2H-aluminum nitride was studied in optB88-vdW//rev-vdW-DF2 (remark: not checked against measurements), where its E$_{form}$ equals -1.66 eV atom⁻¹. Measurements on it find a formation enthalpy of -318 kJ/mol (hexagonal, 298 K).
Within transition-state theory on HSE06-D3(BJ)//r2SCAN+rVV10, the reaction Mo(PhEt)2 → Mo(PhEt)* + PhEt (Mo(PhEt)2 = bis(ethylbenzene)molybdenum) at a full inhibitor layer of acetylacetone (enol) (bound by Hacac + NH2* → C5H7O2* + NH3; 3.4 per nm²) on amorphous Si3N4 with 4.3 NH2 and 4.3 NH per nm² (1.16 nm² cell, gas at 10 Pa) (remark: not checked against measurements; from a constrained structure, not a true saddle; its edge-sharing tetrahedra may be unusually reactive; its electronic state is in doubt; one patch of a glass that a learned potential made; the slab has a lower form; with estimated vibrations) is found to have a log10(k/s⁻¹) from the adsorbed state at 250 °C of -71.1.
Within r2SCAN+rVV10, HfCl4 adsorbed on bare WC(0001), ending in W (0.88 nm² cell) (remark: a lower, reacted state exists; the adsorbed molecule has a nearly broken bond) is found to have a μ$_{cell}$(after adsorption) − μ$_{cell}$(before adsorption), positive for the positive end outward of 0.18 e Å, an adsorption-induced work function change of -0.40 eV, a shift in the adsorption energy due to zero-point vibrations of 0.02 eV and a harmonic adsorption entropy at 250 °C and 1 bar of -182 J/(mol K).
the aqueous acid–base equilibrium [Ge(H$_{2}$PO$_{4}$)(OH)$_{3}$(H$_{2}$O)] ⇌ [Ge(HPO$_{4}$)(OH)$_{3}$]⁻ + H⁺ + H$_{2}$O (ligand, in any protonation state: phosphate) was studied in ωB97M-V/SMD//B3LYP-D4 with 12 explicit outer waters plus a DLPNO-CCSD(T) correction found without them (remark: the same calculation in ωB97M-V/SMD missed its lab check; the method's mean absolute error on like measurements is 1.9 log units), where its pK_a at 25 °C equals 2.7.
the gas-phase dissociative ionization e⁻ + BCl2(StBu) → BCl2 + StBu⁺ (rearranged) + 2 e⁻ was studied in ωB97M-V//ωB97X-D3(BJ) (remark: not checked against measurements), where its 0 K thermochemical threshold energy equals 10.77 eV.
Within ωB97M-V/SMD//B3LYP-D4 with 12 explicit outer waters, the formation of [In(H$_{2}$P$_{2}$O$_{7}$)(H$_{2}$O)$_{5}$]⁺ and H$_{2}$O from [In(H$_{2}$O)$_{6}$]³⁺ and H$_{2}$P$_{2}$O$_{7}$²⁻ in aqueous solution (ligand, in any protonation state: pyrophosphate) (remark: this method missed its lab check; the method's mean absolute error on like measurements is 1.8 log units) is found to have a log10 of the association constant at 25 °C of 5.3 and a standard Gibbs free energy change for the reaction at 25 °C of -30.2 kJ mol⁻¹.
A Mn atom occupying a W lattice site ($\mathrm{Mn_{W}}$) in tungsten mononitride (WN) (space group Pm$\bar{3}$m) was studied in PBEsol on r2SCAN geometries (remark: not checked against measurements), where its defect formation energy of dissolved Mn, chemical potentials fixed by bulk Mn and bulk W equals 0.94 eV.
gaseous CuCp(NCMe)⁺ (doublet, cation of: (acetonitrile)(cyclopentadienyl)copper) was studied in ωB97X-D3(BJ), where its net Hirshfeld charge on the Cu atom equals 0.52 e, its q$_{Hirshfeld}$(Cp) equals 0.23 e, its Hirshfeld charge on the acetonitrile ligand equals 0.25 e, its Cu Hirshfeld spin population equals 0.25, its Hirshfeld spin density on the cyclopentadienyl ligand equals 0.73 and its Hirshfeld spin population on the acetonitrile ligand equals 0.02.
Within scalar-relativistic ωB97M-V, an isolated pair of neutral Ca and Tc atoms (lowest electronic state found, relative to the separate atoms) (remark: not checked against measurements) is found to have an interaction potential at an internuclear distance of 0.6 Å of 869.1 eV, an interaction potential at an internuclear distance of 0.7 Å of 520.6 eV, an interaction potential at an internuclear distance of 0.8 Å of 307.2 eV, an interaction potential at an internuclear distance of 0.9 Å of 184.0 eV, an interaction potential at an internuclear distance of 1 Å of 114.0 eV and an interaction potential at an internuclear distance of 1.1 Å of 72.32 eV.
PCl3 adsorbed on bare Si(100), with buckled dimers (p(2×2)) (coverage 0.85 per nm², intact) was studied in HSE06-D3//r2SCAN+rVV10 (remark: the same calculation in r2SCAN+rVV10 missed its lab check; at best metastable, as a reacted form is lower in r2SCAN+rVV10), where its adsorption energy, defined as E(adsorbate/surface) − E(surface) − E(free adsorbate) equals -1.28 eV.
bis(bis(trimethylsilyl)amido)germanium adsorbed on α-cristobalite SiO2(101) with 4.9 single silanols per nm² (coverage 0.61 × 10¹⁴ cm⁻², molecular state) was studied in HSE06-D3//r2SCAN+rVV10 (remark: the same calculation in r2SCAN+rVV10 missed its lab check), where its adsorption energy, defined as E(adsorbate/surface) − E(surface) − E(free adsorbate) equals -1.10 eV.
Within RPBE//rev-vdW-DF2, cleavage of oxygen from surface-bound WOF$_{4}$, with WF$_{4}$ and O both staying adsorbed, on tetragonal WSi$_{2}$(112) terminated by silicon (remark: this method puts whole depositions too far uphill; the surface itself rearranges) is found to have a ΔE$_{rxn}$ (species adsorbed separately) of -0.01 eV.
Within PBEsol on r2SCAN geometries, ruthenium interstitial in amorphous La$_{2}$Si$_{2}$O$_{7}$ (charge q = +3, E$_{F}$ − E$_{VBM}$ = E$_{g}$/2, mean of the per-cell minimum-energy sites) (remark: not checked against measurements; a learned potential made the glass; the glass settled further in some cells) is found to have an E$_{sol}$ (ref. bulk Ru) of 3.99 eV and a solution energy with a gas-phase Ru atom as reference of -3.77 eV.
Within HSE06, a N-on-O antisite defect ($\mathrm{N_{O}}$) in sinoite (disilicon dinitride oxide) (charge +1, spin 1, about Cs symmetry, nucleus: Si with 1 O at 1.62 Å and 3 N at 1.71 to 1.74 Å, 3.57 Å from the atom with the most spin, mean of 2 alike) (remark: HSE06, which gave the structure, may spread the hole too far; the isotropic part lacks core polarization) is found to have a ²⁹Si isotropic hyperfine coupling constant of 1.79 MHz and an anisotropic ²⁹Si hyperfine constant b (A∥ = a + 2b) of -0.26 MHz.
the gas-phase reaction Ni(EtCp)2 → Ni(EtCp)(CH3) + cyclo[C(CH2)CHCHCHCH] was studied in r2SCAN+rVV10//PBE0-D3(BJ) (remark: not checked against measurements), where its reaction enthalpy Δ$_{r}$H at T = 298 K equals 264.6 kJ mol⁻¹.
SrAg$_{2}$Si$_{2}$ (space group I4/mmm) (r2SCAN-relaxed structure) was studied in r2SCAN + Boltzmann transport with a constant mean free path (remark: not checked against measurements), where its transverse orbital magnetoresistance Δρ/ρ at Bλ = 100 T nm (averaged over three axes) equals 0.44 %, its transverse orbital magnetoresistance Δρ/ρ at Bλ = 1000 T nm (averaged over three axes) equals 19 %, its ordinary (orbital) longitudinal magnetoresistance averaged over three axes at a field–mean-free-path product of 100 T nm equals 0.25 % and its ordinary (orbital) longitudinal magnetoresistance averaged over three axes at a field–mean-free-path product of 1000 T nm equals 12 %.